Formula, System, Functional, Remark, Segregation energy ΔE_seg from a bulk Au substitutional site (negative if bound) [eV]
S-doped Σ11 (113)[11̄0] symmetric tilt grain boundary in fcc Au, "lowest-energy interstitial site, one solute atom per 0.71 nm²", r²SCAN, this method missed its lab check, 0.28